Computed values

## LiYbW2O8 in P2/c, Br substituting for O (site 1 of 4), 1 in 32
DFT (PBEsol) results
length of lattice vector a: 4.970 Å
lattice constant b: 6.048 Å
lattice parameter c: 10.92 Å
mean distance between the dopant and its 4 nearest neighbours: 2.646 Å
lattice volume change on a per-atom basis: 4.437 %

## D022 NbAl3 in I4/mmm, Sn substituting for Nb, 1 in 9
r2SCAN meta-GGA results
electronic density of states near the Fermi level (within about 0.4 eV): 0.274 states/eV per atom

## CuAgB2S4 in I-4
DFT (PBEsol) results
v_L (polycrystal): 6.261 km s⁻¹
v_t (polycrystal): 3.204 km s⁻¹
Debye temperature derived from elastic moduli: 435.8 K

## CaIn2Ga2 in I4/mmm
PET-OMat-S (machine-learned potential) results
remark: doubtful: the cell is unstable against strain in DFT
C11: 42.89 GPa
C12: 48.60 GPa
C13: 34.94 GPa
C33: 70.59 GPa
C44: 9.19 GPa

## ordered Ga0.25In0.75Sb0.625P0.125As0.25 in Cm
MACE-MPA-0+D3(BJ) (machine-learned potential) results
B_0: 50 GPa

## TaNbFe2B2 in Amm2, neutral Ta vacancy, 30-atom cell
HSE06 hybrid DFT results
electronic density of states near the Fermi level (within about 0.4 eV): 0.270 states/eV per atom
spin polarisation near the Fermi level: -17.68 %
M_tot per cell: 25.06 μ_B
maximum local spin moment: 3.089 μ_B

## Pd3Ag5 in Cmmm, Au at the Ag position (Au_{Ag}) (site 2 of 3), 1/20 substitution
r2SCAN+SOC results
remark: doubtful: it includes the strain energy of another functional's geometry
ΔE_sub: -0.2 eV

## ordered YAs0.75Sb0.25 in Cmmm, S at the As position (S_{As}) (site 1 of 2), 1/12 substitution
DFT-LDA results
electronic density of states near the Fermi level (within about 0.4 eV): 0.150 states/eV per atom

## Nb4Al2CN in P-3m1
r2SCAN meta-GGA results
ΔH_f: -0.7 eV per atom

## Pt2NiCuAl6 in Cm, (010) surface, 4.1 Å film
r2SCAN meta-GGA results
remark: doubtful
electronic density of states near the Fermi level (within about 0.2 eV): 0.443 states/eV per atom

## CrCoB in Fmmm, neutral B vacancy, 36-atom cell
DFT (PBEsol) results
average outward breathing displacement of the defect's nearest neighbours: -0.014 Å
largest atomic shift in the host crystal: 0.055 Å

## ordered In0.625Al0.375P0.375As0.625 in Pm, neutral antisite As on the P sublattice (As_{P}) (next to 3 Al and 1 In), calculated in a cell of 32 atoms
HSE12s results
calculated max. energy gap near E_F: 1.601 eV
calculated E_gap (HOMO-LUMO): 1.601 eV

## Mn2IrAl(110) in F-43m, slab thickness = 6.2 Å
DFT-LDA results
remark: doubtful: it includes the strain energy of another functional's geometry
surface energy σ: 2.5 J/m²

## VO in P4/nmm, (100) surface, 4.2 Å film
HISS results
remark: doubtful
workfunction: 3.5 eV

## LaIr2B2N in I4/mmm, Pb at the Ir position (Pb_{Ir}), 1/10 substitution
BEEF-vdW results
ΔE_sub: 4.6 eV

## In5GaP3As3 in Pmm2, Ge at the P position (Ge_{P}) (site 3 of 3), 1/6 substitution
r2SCAN+SOC results
remark: doubtful: it includes the strain energy of another functional's geometry
ΔE_sub: 1.5 eV

## Ti4InN2S in Amm2
PET-OMAD-S (machine-learned potential) results
atomic volume: 13 Å^3/atom

## Lu2Pt(001) in Pnma, slab thickness = 12.7 Å
r2SCAN+SOC results
workfunction: 3.0 eV

## RuIr2Co2 in R-3m, (0001) surface, 10.5 Å film
r2SCAN meta-GGA results
net spin moment: 1.3 Bohr magnetons per atom

## TaMoAs2(10-10) in P-3m1, slab thickness = 5.7 Å
HSE06 hybrid DFT results
calculated energy band gap: 0.0 eV

## Y2InN in Cmcm, (001) surface, 7.2 Å film
HSEsol results
calculated energy band gap: 0.0 eV

## CdF2 in P42/mnm, (110) surface, 7.2 Å film
r2SCAN meta-GGA results
surface energy σ: 0.5 J/m²

## IrCo4Al5 in Cmmm, neutral antisite Co on the Al sublattice (Co_{Al}) (next to 6 Al, 6 Co and 2 Ir), calculated in a cell of 40 atoms
mBEEF results
remark: doubtful
electronic density of states near the Fermi level (within about 0.4 eV): 0.318 states/eV per atom
spin polarisation near the Fermi level: 19.07 %
M_tot per cell: 5.722 μ_B
maximum local spin moment: 2.107 μ_B

## GaB4AsP3Sb in P1
HSE06 hybrid DFT results
remark: doubtful
conduction-band effective mass: 0.30 m_e